Simulation summary

Compound  Symmetry  Method  Modulus of rigidity [GPa]  Young's modulus E [GPa]  lab value
L11 NiCu  R-3m  r²SCAN  81  214  Cu0.5Ni0.5 (alloy, Fm-3m): Young's modulus 200 GPa (film, homogeneous annealed foil, (111) texture, in-plane, microtensile test)